Simulation summary

r2SCAN+rVV10 gives monoclinic Al<sub>3</sub>SbSe<sub>4</sub> in C2/m a calculated E<sub>g</sub> of 1.44 eV. G₀W₀@r2SCAN predicts that K4SeS2 in R-3m (gap: G0W0, wavelength: 589, thickness: 500) has a calculated G0W0 band gap used for the scissor correction of the spectrum of 3.56 eV. HSE06 predicts that triclinic Nb(BO<sub>3</sub>)(TeO<sub>3</sub>) in P-1 has a calculated E<sub>g</sub> of 4.46 eV. HSE06 gives orthorhombic NaCuO<sub>2</sub> (sodium cuprate(III)) in Cmcm a HSE06 bulk modulus of 53 GPa, a HSE06 shear modulus G of 25 GPa and a Young's modulus E from the HSE06 hybrid functional of 65 GPa.